With optB88-vdW, we obtain for orthorhombic Mo3VS8 (Pmm2) a calculated band gap E_g of 0.00 eV.
With rev-vdW-DF2, we obtain for triclinic IF3 (P-1) (remark: doubtful: it relaxed to a cell whose proportions differ from the given one's by over 8%) a calculated band gap E_g of 1.43 eV.
Calculations on orthorhombic PbVS3 (Cmc21) (antiferromagnetic order between adjacent (001) planes) with HSE06 yield a calculated band gap E_g of 1.58 eV.
With HSE06, we obtain for monoclinic LiLu2NbO6 (P21/c) a calculated band gap E_g of 5.25 eV.